Simulation summary

We ran PBEsol on orthorhombic SrPd₂Al [Pmmn] and found that its average volume per atom is 21.5 Å³/atom.
We ran WC on tetragonal KHBr₂ [I4/mcm] and found that its compression modulus is 14 GPa.
When monoclinic ordered In₀.₅GaAl₀.₅Se₃ [C2/c] is calculated with MACE-MPA-0+D3(BJ) (machine-learned potential), the average volume per atom is 23.6 Å³/atom.
We ran r2SCAN+D3(BJ)-ATM+SOC on the (001) surface plane of orthorhombic AgCu₃ [Imma] (14.8 Å film) and found that its work function is 4.48 eV.
We ran HSE06 on the (112̄0) surface plane of rhombohedral LaOH [R3̄m] (4.0 Å film) and found that its computed lowest direct bandgap is 4.401 eV.
When Ga_Zn in rhombohedral zinc metasilicate [R3m] (1 in 7) is calculated with r2SCAN, the total spin magnetic moment of the cell is 1 μ_B and the highest spin moment of any atom is 0.047 μ_B.
When Ca substituting for K in K2H6SnO6 [R-3] (1 in 8) is calculated with r2SCAN, the computed widest band gap in the vicinity of the Fermi level is 4.284 eV and the computed highest occupied to lowest unoccupied eigenvalue gap is 0.000 eV.
We ran rev-vdW-DF2 on the (001) surface of K2TiBr4I2 [C2/m] (12.5 Å film) and found that its CBM depth below vacuum is 4.85 eV.
We ran r2SCAN on a neutral Pt-on-Al antisite (5-fold site) in BaPtAl6 [P4/mmm] (32-atom cell) and found that its density of states within about 0.4 eV of the Fermi energy is 0.334 states/eV per atom.
When V_Te (q = 0) (site 2 of 8) in triclinic WTiMo₂Te₈ [P1] (24-atom cell) is calculated with r2SCAN+rVV10, the average outward displacement of the defect's nearest neighbors is 0.294 Å and the maximum change in position of a host atom is 0.577 Å.
We ran r2SCAN on the (100) surface plane of orthorhombic Hf₃CoGe₂ [Pnma] (15.8 Å film) and found that its work function is 4.23 eV.
When a neutral Au vacancy in Pd5AuAs [P4/mmm] (28-atom cell) is calculated with PBEsol, the density of states within about 0.4 eV of the Fermi energy is 0.649 states/eV per atom.
When Mg3CTe [Pm-3m] is calculated with HSE06@PBE, the computed Eg is 1.44 eV.
When Sn_As in tilasite (CaMgAsO₄F) (1 in 4) is calculated with mBJ, the total spin magnetic moment of the cell is 1 μ_B and the highest spin moment of any atom is 0.489 μ_B.
We ran r2SCAN on cubic Be₃CuS₄ [P4̄3m] and found that its formation energy per atom is -0.92 eV/atom.
When monoclinic SrAu₃Sn₂ [C2/m] is calculated with r2SCAN, the cell length a is 17.13 Å, the b is 4.863 Å, the lattice parameter c is 6.861 Å, the density is 10.94 g/cc, the mean nearest-neighbour (NN) spacing is 2.826 Å and the lattice angle β of the conventional cell is 103.3 °.